r2SCAN gives NaAgC₂O₆ (I4/m, no. 87) a heat of formation of -1.16 eV atom⁻¹.

r2SCAN gives TaTiO₄ (I4̄m2, no. 119) a heat of formation of -3.10 eV atom⁻¹.